Calculated properties

DFT (PBEsol) predicts that MgZr3Pt2AuAl2 (Amm2) has a D(E) averaged from about 0.2 eV below to about 0.2 eV above EF of 0.377 states/eV per atom, a shear modulus (VRH average) of 60.71 GPa, an isotropic Young's modulus in the Voigt–Reuss–Hill (VRH) scheme of 160.0 GPa, a Poisson's ratio νH in the Hill approximation of 0.318, an isotropic aggregate VP of 4.867 km/s and a transverse elastic wave velocity in the polycrystal of 2.516 km/s.